DFT results

Within rev-vdW-DF2, H₂O adsorbate on Rh(211) predosed with 1.7 hfac per square nanometre (1.78 nm² cell, hfac: hexafluoroacetylacetonate) (remark: this method missed its lab check on clean surfaces; the layer rearranges into a lower form than its reference; the search may have missed a lower arrangement of the layer; the clean surface's cell may differ in width) is found to have a coverage-induced change in adsorption energy from the clean surface (positive if weaker) of -0.41 eV.